Simulation summary

r2SCAN meta-GGA gives the La-Ni-Os compound LaNiOs in Imma a calculated band gap with spin-orbit coupling of 0.00 eV.
r2SCAN meta-GGA gives Ba6AgIn3 in P21/m a mean Bader charge (Ba) of 0.98 e, a mean Bader charge (Ag) of -1.53 e and a mean Bader charge (In) of -1.44 e.
r2SCAN meta-GGA predicts that NaSrIrH6 in F-43m has a mean Bader charge (Na) of 0.86 e, a mean Bader charge (Sr) of 1.54 e, a mean Bader charge (Ir) of -0.03 e and a mean Bader charge (H) of -0.40 e.
r2SCAN meta-GGA gives calcium scandium sulfide (CaSc2S3) in P-3m1 an interband ε2 (3 eV) of 0.73 and an interband ε2 (5 eV) of 6.3.
r2SCAN meta-GGA gives scandium iridium copper silicide (ScIrCuSi2) in I-4m2 a mean Bader charge (Sc) of 1.63 e, a mean Bader charge (Ir) of -2.04 e, a mean Bader charge (Cu) of -0.11 e and a mean Bader charge (Si) of 0.26 e.
r2SCAN meta-GGA gives the Pd-In-Ga compound Pd6In3Ga in P2_1/m a states at the Fermi level per eV per atom of its element (Pd 4d) of 0.27, a states at the Fermi level per eV per atom of its element (In 5s) of 0.074, a states at the Fermi level per eV per atom of its element (In 5p) of 0.33, a states at the Fermi level per eV per atom of its element (Ga 4s) of 0.069 and a states at the Fermi level per eV per atom of its element (Ga 4p) of 0.37.
r2SCAN meta-GGA predicts that the Ta-Mo compound Ta3Mo in P2_1/m has a states at the Fermi level per eV per atom of its element (Ta 5d) of 0.80 and a states at the Fermi level per eV per atom of its element (Mo 4d) of 0.50.
r2SCAN meta-GGA gives molybdenum nickel silicide (MoNiSi) in Pnma a mean Bader charge (Mo) of 0.62 e, a mean Bader charge (Ni) of -0.54 e and a mean Bader charge (Si) of -0.08 e.
r²SCAN+U predicts that Ra2Mn(OH)6 in P2_1/c has a field gradient Vzz (Ra) of 14.2 ×10²¹ V/m², a field gradient's asymmetry (Ra) of 0.52, a field gradient Vzz (Mn) of 5.39 ×10²¹ V/m², a field gradient's asymmetry (Mn) of 0.43, a quadrupole coupling size (Mn) of 43.0 MHz and a highest NQR line (Mn) of 12.5 MHz.
r2SCAN meta-GGA predicts that calcium bismuth oxide (CaBiO3) in P2_1/c has an elastic constant (C44) of 56.3 GPa, an elastic constant (C55) of 42.0 GPa, an elastic constant (C66) of 63.3 GPa, an elastic constant (C15) of -5.2 GPa, an elastic constant (C25) of -16.2 GPa and an elastic constant (C35) of 15.4 GPa.
r2SCAN meta-GGA predicts that ScPdAl in Pnma has an elastic constant (C44) of 63.9 GPa, an elastic constant (C55) of 9.0 GPa and an elastic constant (C66) of 37.4 GPa.
r2SCAN meta-GGA predicts that the Ca-Mg-Au compound Ca6MgAu2 in Immm has a mean Bader basin volume (Ca) of 20.0 Å³, a mean Bader basin volume (Mg) of 59.9 Å³ and a mean Bader basin volume (Au) of 52.9 Å³.
r2SCAN meta-GGA predicts that the Cu-Au-Zn compound CuAu5Zn8 in I-4 has a reflectance (450 nm) of 76 %, a reflectance (550 nm) of 75 %, a reflectance (633 nm) of 77 % and a reflectance (650 nm) of 78 %.
r2SCAN meta-GGA predicts that nickel gold selenide (Ni5AuSe8) in F-43m has a formation energy of -0.29 eV/atom.
r²SCAN shifted to the HSE06 gap predicts that gadolinium copper tungsten oxide (GdCuW2O8) in P-1 has a refractive index at 589 nm (at 28° from c) of 2.22, a refractive index at 589 nm (at 35° from a) of 2.37 and a refractive index at 589 nm (at 37° from b) of 2.48.
r²SCAN+U shifted to the HSE06 gap gives WP2O7 in P2_1 a calculated onset above band gap of 0.15 eV, an onset of direct absorption at 10 per μm of 4.42 eV, a direct absorption at 589 nm of 6.8 per μm and an efficiency of an ideal solar cell 0.5 μm thick by direct absorption of 12.1 %.